Computed values

When an N atom (in a molecule with no bond to the surface; bonded to H, N and C) of intact adsorbed benzotriazole on am-SiO2 with a surface OH concentration of 4.1 per nm² (adsorbed at an areal density of 0.69/nm²) is calculated with PBEsol ΔSCF on r2SCAN+rVV10 geometries (remark: its lab check passed, but had no case like this; one small patch, and a learned potential made the glass; the surface is metastable, as it has a lower form), the E_B(N 1s) (adsorbate-free surface E_vac = 0, calibrated to one experimental line) is 406.99 eV.

When a surface N atom (bonded to 3 H and Si; donating an H bond to N, donating an H bond to O; level with the adsorbate-free surface's top heavy atom) beside reacted hexafluoroacetylacetone (enol) (split into C5HF6O2 (with no bond to the surface) and H (on N)) on β-Si3N4(0001) (6.0 NH2/nm², 6.0 NH/nm²) (adsorbed at an areal density of 0.67/nm²) is calculated with HSE06 ΔSCF on r2SCAN+rVV10 geometries (remark: its lab check passed, but had no case like this; other products may be lower), the E_B(N 1s) (adsorbate-free surface E_vac = 0, calibrated to one experimental line) is 404.19 eV and the N 1s relative binding energy (substrate line set to zero) is 3.75 eV.